Simulation summary

PbSiGe₂ (No. 8) by DFT (PBE) => volumetric mass density 5.846 g/cc, ⟨dNN⟩ 2.516 Å, a 14.02 Å, b-axis length 4.199 Å, unit-cell parameter c 7.443 Å, β (conventional cell) 99.33 deg
AuW₃ (No. 225) by DFT (PBEsol) => volumetric mass density 19.27 g/cc, ⟨dNN⟩ 2.756 Å, a 6.366 Å, mean W–neighbor distance (8 nearest neighbors) 2.756 Å, mean Au–neighbor distance (8 nearest neighbors) 2.756 Å
SiGe2N4 (P21/m) by DFT (PBEsol) => volumetric mass density 4.644 g/cc, ⟨dNN⟩ 1.778 Å, a 7.882 Å, b-axis length 3.023 Å, unit-cell parameter c 7.914 Å, β (conventional cell) 119.6 deg
ordered Cd₀.₅Mg₀.₃₇₅Hg₀.₁₂₅S₀.₅Se₀.₅ (No. 156) by DFT (PBEsol) => volumetric mass density 4.707 g/cc, ⟨dNN⟩ 2.507 Å, a 8.361 Å, unit-cell parameter c 6.801 Å, mean Mg–neighbor distance (4 nearest neighbors) 2.525 Å, mean Hg–neighbor distance (4 nearest neighbors) 2.620 Å
Ag₃InO₂ (No. 51) by DFT (PBE) => volumetric mass density 6.511 g/cc, ⟨dNN⟩ 2.131 Å, a 7.788 Å, b-axis length 6.314 Å, unit-cell parameter c 4.880 Å, mean Ag–neighbor distance (2 nearest neighbors) 2.095 Å
PdNaKH₄ (No. 119) by DFT (PBEsol) => volumetric mass density 2.615 g/cc, ⟨dNN⟩ 1.939 Å, a 5.533 Å, unit-cell parameter c 7.159 Å, mean Na–neighbor distance (8 nearest neighbors) 2.669 Å, mean K–neighbor distance (8 nearest neighbors) 2.669 Å
Sn5GeN8 (Pm) by DFT (PBEsol) => volumetric mass density 5.907 g/cc, ⟨dNN⟩ 1.979 Å, a 8.564 Å, b-axis length 3.371 Å, unit-cell parameter c 8.682 Å, β (conventional cell) 119.2 deg
Li₄PH (No. 88) by DFT (PBEsol) => volumetric mass density 1.185 g/cc, ⟨dNN⟩ 1.971 Å, a 5.270 Å, unit-cell parameter c 12.06 Å, mean P–neighbor distance (8 nearest neighbors) 2.465 Å